Simulation summary

YIn7 (Fm-3m); DFT (r2SCAN); density 7.20 g/cm³; energy above competing phases 42 meV/atom; states at Fermi level 0.45 per eV per atom
PbSb2O6-type CaSb2O6 (P-31m); DFT (r2SCAN); density 5.23 g/cm³; energy above competing phases -78 meV/atom; cohesive energy 4.76 eV/atom
Ni₂FeSbO₆ (R3); r²SCAN+U; density 6.20 g/cm³; energy above competing phases 21 meV/atom
ZnBiSb (P1); r²SCAN+rVV10; density 8.02 g/cm³; energy above competing phases 146 meV/atom; cohesive energy 2.21 eV/atom; states at Fermi level 0.28 per eV per atom
LiSnP (P6₃mc); DFT (r2SCAN); density 3.59 g/cm³; energy above competing phases 41 meV/atom; cohesive energy 3.12 eV/atom
La₃AlO₆ (Cmc2₁); DFT (r2SCAN); density 5.76 g/cm³; energy above competing phases 23 meV/atom; cohesive energy 6.87 eV/atom
Co2Si3 (P63/mmc); DFT (r2SCAN); density 5.36 g/cm³; energy above competing phases 155 meV/atom; cohesive energy 4.97 eV/atom; states at Fermi level 0.37 per eV per atom
TiGaGe (Cmcm); DFT (r2SCAN); density 6.66 g/cm³; energy above competing phases 17 meV/atom; cohesive energy 4.26 eV/atom; states at Fermi level 0.50 per eV per atom
Ca3Sc2Ge3O12 (Ia-3d); DFT (r2SCAN); density 4.21 g/cm³; energy above competing phases -67 meV/atom; cohesive energy 5.94 eV/atom
LaMg8Al4 (I4/mmm); DFT (r2SCAN); density 2.62 g/cm³; energy above competing phases 28 meV/atom; cohesive energy 2.58 eV/atom; states at Fermi level 0.38 per eV per atom
InSbSe (Pm); DFT (r2SCAN); density 4.99 g/cm³; energy above competing phases 8 meV/atom; cohesive energy 2.94 eV/atom
CdZn3Se4 (P-43m); DFT (r2SCAN); density 5.36 g/cm³; energy above competing phases 14 meV/atom; cohesive energy 2.76 eV/atom
CdInAsS (Pmn21); DFT (r2SCAN); density 5.15 g/cm³; energy above competing phases 19 meV/atom; cohesive energy 2.90 eV/atom
MgMnSnO4 (Imma); r²SCAN+U; density 5.18 g/cm³
Y₃GeN₂ (C2/m); r²SCAN+D4; density 5.77 g/cm³; energy above competing phases 131 meV/atom; states at Fermi level 0.24 per eV per atom
Chevrel-phase Mo₃Te₄; DFT (r2SCAN); density 7.17 g/cm³; energy above competing phases -42 meV/atom; cohesive energy 4.01 eV/atom; states at Fermi level 0.32 per eV per atom